{"formula": "Hf6C5", "sg": "C2/m", "case": "(131) surface", "xc": "r2SCAN", "vacuum work function [eV]": 3.5}
{"formula": "Hg₂SiO₄", "sg": "Fddd", "experimental value": "Hg2SiO4 (phase not stated): refractive index = 1.95 (at 589 nm, greatest principal value)", "xc": "r2SCAN, of the electrons alone, at long wavelengths", "optical anisotropy Δn": 0.249, "refractive index n": 2.023}
{"formula": "LaKSiS₄", "sg": "P2₁", "xc": "HSE06", "calculated E_gap [eV]": 3.7}
{"formula": "ScMo7(P2O7)8", "sg": "P-1", "xc": "r2SCAN+U", "ρ [g/cm3]": 3.35, "energy relative to competing phases [meV/atom]": 4}
{"formula": "ZnAl4S7", "sg": "Pmn21", "xc": "r2SCAN+rVV10", "modulus of rigidity (G) [GPa]": 19, "modulus of elasticity [GPa]": 47}
{"formula": "hafnium monosilicide", "sg": "Cmcm", "xc": "r2SCAN", "modulus of rigidity (G) [GPa]": 102, "modulus of elasticity [GPa]": 253}
{"formula": "uzonite (tetraarsenic pentasulfide)", "case": "Mgᵢ defect", "xc": "r2SCAN+rVV10, against HSE06's band edges", "donor energy level below the bottom of the conduction band [eV]": 0.92, "deepest defect level measured from the nearest band edge [eV]": 0.99}
{"formula": "Cu2ZnGeTe2S2", "sg": "C2", "case": "neutral S vacancy, S-rich", "xc": "r2SCAN+rVV10", "defect formation enthalpy ΔHf [eV]": 2.5}
{"formula": "Cd3TeO6", "sg": "P21/c", "xc": "r2SCAN", "high-frequency dielectric constant ε∞ (r2SCAN)": 4.49}
{"formula": "Ni₄Si", "sg": "I4/m", "xc": "r2SCAN", "ρ [g/cm3]": 8.37, "energy relative to competing phases [meV/atom]": 57, "energy of cohesion [eV atom⁻¹]": 4.95, "total DOS at the Fermi energy [per eV per atom]": 0.88}
{"formula": "SrBi2", "sg": "P21/m", "xc": "r2SCAN+rVV10", "elongation of the equilibrium crystal shape": 1.06, "flatness of the equilibrium crystal habit": 1.06, "surface area fraction of the dominant form on the equilibrium crystal shape [%]": 18, "weighted surface energy γ̄ (Wulff shape) [J/m2]": 0.583, "ΔEf (5 nm particle) [eV atom⁻¹]": -0.570, "sphericity of the equilibrium crystal shape": 0.95}
{"formula": "CaTi4Rh5", "sg": "P4/mmm", "xc": "r2SCAN", "net magnetic moment μ [μB/atom]": 0.0}
{"formula": "SnMgSr", "sg": "Pnma", "xc": "r2SCAN", "net magnetic moment μ [μB/atom]": 0.0}
{"formula": "GaCd₂CuSe₄ (101)", "sg": "I4̄2m", "xc": "r2SCAN+rVV10", "surface energy σ [J/m2]": 0.6}
{"formula": "SrAgIn4", "sg": "Cmcm", "xc": "r2SCAN+rVV10", "V/N [A^3/atom]": 25}
{"formula": "Pb₃Li₈", "sg": "R3̄m", "xc": "r2SCAN", "formation enthalpy [eV atom⁻¹]": -0.4}
{"formula": "niobium tin carbide MAX phase", "sg": "P6₃/mmc", "xc": "r2SCAN", "formation enthalpy [eV atom⁻¹]": -0.5}
{"formula": "ScLa₄Te₅", "sg": "R3̄m", "xc": "r2SCAN+rVV10", "modulus of rigidity (G) [GPa]": 25, "modulus of elasticity [GPa]": 67}
{"formula": "CuIn3As2Se2", "sg": "P-4m2", "case": "face: (1 1 4)", "xc": "r2SCAN+rVV10", "weighted surface energy γ̄ (Wulff shape) [J/m2]": 0.55, "surface area fraction of the dominant form on the equilibrium crystal shape [%]": 34, "flatness of the equilibrium crystal habit": 1.76, "elongation of the equilibrium crystal shape": 1, "sphericity of the equilibrium crystal shape": 0.88, "ΔEf (5 nm particle) [eV atom⁻¹]": -0.316}
{"formula": "Mn₃Ag₄O₈ (022̄1)", "sg": "R32", "xc": "r2SCAN+U", "remark": "may be polar", "surface energy σ [J/m2]": 1.3}
{"formula": "PtNi₆Hf₂", "sg": "C2/m", "xc": "r2SCAN", "formation enthalpy [eV atom⁻¹]": -0.5}
{"formula": "AgNiLa", "sg": "Pnma", "xc": "r2SCAN", "bulk modulus B0 [GPa]": 77}
{"formula": "InCd₂AgS₄", "sg": "Pmn2₁", "xc": "r2SCAN+rVV10", "ρ [g/cm3]": 4.85, "energy relative to competing phases [meV/atom]": 4, "energy of cohesion [eV atom⁻¹]": 3.27}
{"formula": "SnCs₂Se₃", "sg": "C2/m", "xc": "HSE06+D3", "calculated E_gap [eV]": 2.9}
{"formula": "Al2GeTe", "sg": "I-42d", "xc": "the study of doping limits (r2SCAN, against HSE06's band edges)", "E_CBM − E_pin for n-type doping [eV]": 0.276, "p-type Fermi level limit above Ev [eV]": 0.21}
{"formula": "Ca2CdAs2", "sg": "Cmc21", "xc": "r2SCAN", "bulk modulus B0 [GPa]": 47}
{"formula": "KCu2S3", "sg": "Cmcm", "xc": "HSEsol", "formation enthalpy [eV atom⁻¹]": -0.5}
{"formula": "Ti₁₅ScO₃₂", "sg": "P4̄m2", "xc": "r2SCANh", "ρ [g/cm3]": 3.86, "energy relative to competing phases [meV/atom]": 40}
{"formula": "Sc3GaO6", "sg": "R-3", "xc": "r2SCAN", "net magnetic moment μ [μB/atom]": 0.0}
{"formula": "Rh₂NiYB (101)", "sg": "P4/mmm", "case": "ISPIN = 1", "xc": "r2SCAN", "vacuum work function [eV]": 3.8}
{"formula": "TaAg₃S₄", "sg": "P4̄3m", "xc": "DD-r2SCANH with spin-orbit coupling", "calculated E_gap [eV]": 3.5}
{"formula": "Al₆Ga₁₆In₈PbSiO₄₈", "sg": "C2", "case": "ISPIN = 1", "xc": "r2SCANh", "V/N [A^3/atom]": 11}